{"formula": "ordered La3SiTe1.5S0.5", "sg": "C2/m, No. 12", "xc": "r²SCAN+rVV10", "mean La Bader volume [Å3]": 24.1, "mean Si Bader volume [Å3]": 36.5, "mean Te Bader volume [Å3]": 42.3, "mean S Bader volume [Å3]": 31.0}
{"formula": "Sr2CdCl6", "sg": "P21/c", "xc": "r²SCAN+rVV10", "mean Sr Bader volume [Å3]": 18.5, "mean Cd Bader volume [Å3]": 15.2, "mean Cl Bader volume [Å3]": 30.0}
{"formula": "LaY15Sc4", "sg": "P4/mmm, No. 123", "xc": "DFT-r2SCAN", "mean La Bader volume [Å3]": 37.4, "mean Y Bader volume [Å3]": 30.6, "mean Sc Bader volume [Å3]": 34.7}
{"formula": "SrMg5Ge2", "sg": "Immm, No. 71", "xc": "DFT-r2SCAN", "mean Sr Bader volume [Å3]": 22.2, "mean Mg Bader volume [Å3]": 10.9, "mean Ge Bader volume [Å3]": 49.4}
{"formula": "C9H15N9OZn", "sg": "Cc, No. 9", "xc": "r²SCAN+rVV10", "mean Zn Bader volume [Å3]": 10.7, "mean C Bader volume [Å3]": 8.3, "mean O Bader volume [Å3]": 15.6, "mean N Bader volume [Å3]": 12.6, "mean H Bader volume [Å3]": 6.5}
{"formula": "C14H18N4O3", "sg": "P-1, No. 2", "xc": "r²SCAN+rVV10", "mean C Bader volume [Å3]": 8.8, "mean H Bader volume [Å3]": 5.7, "mean O Bader volume [Å3]": 13.8, "mean N Bader volume [Å3]": 16.4}
{"formula": "PbGe2O6", "sg": "P-31m, No. 162", "xc": "DFT-r2SCAN", "mean Pb Bader volume [Å3]": 13.8, "mean Ge Bader volume [Å3]": 5.9, "mean O Bader volume [Å3]": 11.9}
{"formula": "Na4NiTeO6", "sg": "P-1, No. 2", "xc": "r²SCAN+U", "mean Na Bader volume [Å3]": 7.9, "mean Ni Bader volume [Å3]": 9.4, "mean Te Bader volume [Å3]": 8.8, "mean O Bader volume [Å3]": 14.5}
{"formula": "FrNpBr6", "sg": "R-3m", "xc": "r²SCAN+U", "mean Fr Bader volume [Å3]": 45.2, "mean Np Bader volume [Å3]": 18.5, "mean Br Bader volume [Å3]": 42.1}
{"formula": "GaS", "sg": "C2/m, No. 12", "xc": "r²SCAN+rVV10", "mean Ga Bader volume [Å3]": 15.1, "mean S Bader volume [Å3]": 28.4}
{"formula": "ordered La4Sb1.5P1.5", "sg": "C2, No. 5", "xc": "r²SCAN+rVV10", "mean La Bader volume [Å3]": 24.6, "mean Sb Bader volume [Å3]": 39.5, "mean P Bader volume [Å3]": 31.3}
{"formula": "BaIr2Si2", "sg": "I4/mmm, No. 139", "xc": "DFT-r2SCAN", "mean Ba Bader volume [Å3]": 25.4, "mean Ir Bader volume [Å3]": 23.2, "mean Si Bader volume [Å3]": 15.4}
{"formula": "Ba4AuS3", "sg": "Pmmm, No. 47", "xc": "r²SCAN+rVV10", "mean Ba Bader volume [Å3]": 28.2, "mean Au Bader volume [Å3]": 42.1, "mean S Bader volume [Å3]": 37.6}
{"formula": "Sc6PSe2S3", "sg": "C2/m, No. 12", "xc": "DFT-r2SCAN", "mean Sc Bader volume [Å3]": 11.0, "mean P Bader volume [Å3]": 27.0, "mean Se Bader volume [Å3]": 28.3, "mean S Bader volume [Å3]": 25.3}
{"formula": "C5H12N2S", "sg": "C2/c, No. 15", "xc": "r²SCAN+rVV10", "mean C Bader volume [Å3]": 8.6, "mean H Bader volume [Å3]": 6.2, "mean N Bader volume [Å3]": 10.9, "mean S Bader volume [Å3]": 30.3}
{"formula": "CoPt9In2", "sg": "P4/mmm, No. 123", "xc": "DFT-r2SCAN", "mean Co Bader volume [Å3]": 9.8, "mean Pt Bader volume [Å3]": 16.9, "mean In Bader volume [Å3]": 12.7}
{"formula": "La3Al2MoO9", "sg": "P-3m1", "xc": "r²SCAN+U", "mean La Bader volume [Å3]": 17.6, "mean Al Bader volume [Å3]": 3.0, "mean Mo Bader volume [Å3]": 10.7, "mean O Bader volume [Å3]": 11.7}
{"formula": "Cs2ReClF6", "sg": "C2/m, No. 12", "xc": "DFT-r2SCAN", "mean Cs Bader volume [Å3]": 36.8, "mean Re Bader volume [Å3]": 10.1, "mean Cl Bader volume [Å3]": 40.2, "mean F Bader volume [Å3]": 16.1}
{"formula": "Sc5HfZr2", "sg": "Pbam, No. 55", "xc": "DFT-r2SCAN", "mean Sc Bader volume [Å3]": 16.2, "mean Hf Bader volume [Å3]": 37.0, "mean Zr Bader volume [Å3]": 36.5}
{"formula": "BaPbSn2Cl8", "sg": "P-1, No. 2", "xc": "r²SCAN+rVV10", "mean Ba Bader volume [Å3]": 28.2, "mean Pb Bader volume [Å3]": 24.8, "mean Sn Bader volume [Å3]": 25.6, "mean Cl Bader volume [Å3]": 34.0}
{"formula": "Cs2KEuF6", "sg": "Fm-3m", "xc": "DFT-r2SCAN", "mean Cs Bader volume [Å3]": 37.6, "mean K Bader volume [Å3]": 18.1, "mean Eu Bader volume [Å3]": 14.8, "mean F Bader volume [Å3]": 18.0}
{"formula": "Ca5As2OS", "sg": "Cmc21, No. 36", "xc": "DFT-r2SCAN", "mean Ca Bader volume [Å3]": 14.4, "mean As Bader volume [Å3]": 43.1, "mean O Bader volume [Å3]": 18.6, "mean S Bader volume [Å3]": 32.1}
{"formula": "Sr4Cu3Au", "sg": "Pmm2", "xc": "DFT-r2SCAN", "mean Sr Bader volume [Å3]": 23.2, "mean Cu Bader volume [Å3]": 32.2, "mean Au Bader volume [Å3]": 38.8}
{"formula": "Ba2ZnZrTe5", "sg": "Cmc21, No. 36", "xc": "r²SCAN+rVV10", "mean Ba Bader volume [Å3]": 28.0, "mean Zn Bader volume [Å3]": 16.9, "mean Zr Bader volume [Å3]": 15.7, "mean Te Bader volume [Å3]": 43.2}